HSE06 + SOC predicts that the Hg₀.₃₁₂₅Cd₀.₆₈₇₅S₀.₀₆₂₅Te₀.₉₃₇₅/CdMgTe (Cd fraction 0.5625) interface (substrate: CdTe(001)) has a CBO (Cd₀.₅₆₂₅Mg₀.₄₃₇₅Te − Hg₀.₃₁₂₅Cd₀.₆₈₇₅S₀.₀₆₂₅Te₀.₉₃₇₅) of 0.887 eV, a VBO (Hg₀.₃₁₂₅Cd₀.₆₈₇₅S₀.₀₆₂₅Te₀.₉₃₇₅ − Cd₀.₅₆₂₅Mg₀.₄₃₇₅Te) of 0.425 eV, a computed energy gap of Hg₀.₃₁₂₅Cd₀.₆₈₇₅S₀.₀₆₂₅Te₀.₉₃₇₅ of 0.629 eV and a computed energy gap of Cd₀.₅₆₂₅Mg₀.₄₃₇₅Te of 1.941 eV.
a dielectric-dependent hybrid + SOC predicts that the β-(Al0.125Ga0.875)2O3/β-(Al0.75In0.25)2O3 interface (substrate: β-(Al0.125Ga0.875)2O3(010)) has a CBO (β-(Al0.75In0.25)2O3 − β-(Al0.125Ga0.875)2O3) of 0.549 eV, a computed energy gap of β-(Al0.125Ga0.875)2O3 of 5.310 eV and a computed energy gap of β-(Al0.75In0.25)2O3 of 6.114 eV.